Q: What does r2SCAN+rVV10 give for the band of the Mo-F stretch of F bonded to Mo (mixed with the bend of OH bonded to two Al; the lower in wavenumber of 2 such; one mode per cell) at the reacting site before the step O-H* + O-MoF5* → (O)2MoF4* + HF (earlier: MoF6 binds at O-H and loses F as HF) on hydroxylated α-Al2O3(0001), with 15.3 bridging OH per nm² (1.4 nm² cell) (remark: less sure, as it couples to atoms that were held)?
A: The assigned motion's contribution to the vibrational band is 45 %.